PBEsol ΔSCF on r2SCAN+rVV10 geometries predicts that a surface Si atom (bonded to 3 N, and to O of the adsorbate; 0.3 Å below the adsorbate-free surface's top heavy atom; Si-N 1.69 to 1.72 Å, Si-adsorbate O 1.74 Å) beside reacted dicobalt hexacarbonyl tert-butylacetylene (split into C12H9Co2O6 (on N and Si) and H (on N)) on clean β-Si3N4(0001) surface (coverage 0.67 per nm²) (remark: its lab check passed, but had no case like this; the surface is metastable, as it has a lower form; other products may be lower) has a Si 2p3/2 binding energy (referenced to the vacuum level of the adsorbate-free surface, calibrated to one measured line) of 107.61 eV and a Si 2p3/2 binding energy shift relative to the substrate peak of 0.89 eV.
r2SCAN ΔSCF on r2SCAN+rVV10 geometries predicts that a surface Si atom (bonded to 4 Co and 2 Si, and to Nb of the adsorbate; 1.6 Å below the adsorbate-free surface's top heavy atom) beside reacted NbCl5 (split into Cl3Nb (on Co and Si) and 2 × Cl (on Si)) on uncovered (111) face of CoSi2 with a terminal silicon–cobalt–silicon trilayer (coverage 0.91 per nm²) (remark: its lab check passed, but had no case like this; other products may be lower) has an EB(Si 2p3/2) (EF = 0, calibrated to one experimental line) of 99.32 eV, a Si 2p3/2 binding energy shift relative to the substrate peak of -0.07 eV, a Si 2p3/2 initial-state shift vs. the substrate line of 0.00 eV and a screening component of the substrate-referenced silicon 2p3/2 binding-energy shift of -0.07 eV.
PBEsol ΔSCF on r2SCAN+rVV10 geometries predicts that a surface Si atom (bonded to Cl and 2 Ge, and to Cl of the adsorbate; 1.1 Å below the adsorbate-free surface's top heavy atom) beside reacted Cl2 (split into 2 × Cl (on Si)) on Si0.5Ge0.5(100)-(2×1):Cl with one Cl per dimer atom (coverage 0.82 per nm²) (remark: one random arrangement of the alloy; other products may be lower) has a Si 2p3/2 binding energy (referenced to the vacuum level of the adsorbate-free surface, calibrated to one measured line) of 106.74 eV and a Si 2p3/2 binding energy shift relative to the substrate peak of 1.37 eV.